Calculated properties

Within DFT (r2SCAN), the (110) surface of Mg2Zn3Ga4 [Fmmm] (8.8 Å film) (remark: doubtful: the cells may differ in a second way, such as a distortion that only some of them made, so their differences needn't come from the stated change) is found to have a density of states within about 0.2 eV of the Fermi energy of 0.290 states/eV per atom.